Computed values

Task: estimate the DFT (r2SCAN) result for the (11-20) surface of In2PSb (P3m1) (4.4 Å film).
Answer: electron affinity χ 3.6 eV

Task: estimate the HSE06@PBE result for a sheet of Bi2STe2.
Answer: electron affinity χ 4.2 eV